First-principles data

- Sr2CaGa3Sn3H3 [R3]: PET-OMat-S+D3(BJ) (machine-learned potential) volume 21 Å³/atom
- BaHfNCl [R3m], on the lattice of BaHfCCl: GGA-PBE mean distance to the nearest neighbour 2.532 Å, mean distance from the N site to its 3 nearest neighbours 2.161 Å
- orthorhombic SnSi5 [No. 44], (001) biaxial strain, ε = -3%: vdW-DF-cx energy relative to the unstrained cell 18.63 meV/atom, mean in-plane stress, positive in tension -4.452 GPa
- rutile GeO2 [No. 136], ε_[100] = +1%, uniaxial: PBEsol+D3(BJ) energy relative to the unstrained cell 0.492 meV/atom, uniaxial stress, positive in tension 1.710 GPa
- CrPTe4, atomically thin sheet: GGA-PBE net moment 0.5 μB/atom
- β-PbCsI3: GGA-PBEsol theoretical band gap 1.3 eV
- In3GaP4 [Pmm2], on the lattice of In3GaAs4: MACE-MPA-0 (machine-learned potential) shear modulus (Hill average) 27.57 GPa, Young's modulus (Hill average) 67.37 GPa, Poisson's ratio (Hill average) 0.222, longitudinal speed of sound in a polycrystal 4.416 km/s, transverse speed of sound in a polycrystal 2.640 km/s, elastic Debye temperature 285.6 K
- orthorhombic NbPb2AlO6 [No. 25]: r2SCAN meta-GGA (remark: doubtful) mean electron mass 1.00 m_e
- orthorhombic Ga4P2AsSb [No. 25]: SevenNet-0+D3(BJ) (machine-learned potential) elastic Debye temperature 268.1 K
- MoWS3Se, atomically thin sheet: r2SCAN+rVV10 (remark: doubtful) electron affinity 4.1 eV
- tetragonal Cu2MgO4 [No. 88], 6 GPa: GLLB-SC (remark: doubtful) hole mass (harmonic mean over directions) 2.880 m_e
- TiSnSe4, atomically thin sheet: revPBE (remark: doubtful) density of states within about 0.2 eV of the Fermi level 0.199 states/eV per atom